Computed values

| Formula | System | Theory | Remark | Effective coordination number in cation layer 1 from the surface, averaged over both faces | Effective coordination number in cation layer 2 from the surface, averaged over both faces | Effective coordination number in cation layer 3 from the surface, averaged over both faces |
|---|---|---|---|---|---|---|
| free-standing (001) slab of tetragonal (P42/nmc) HfO2 with 6 cation layers | indexed on a 3.6 × 3.6 × 5.2 Å cell, with 2 HF taken up on each face per 25 Å² cell | r2SCAN+rVV10 | not checked against measurements; it may have no barrier to the lower form; only metastable | 6.6 | 7.15 | 7.2 |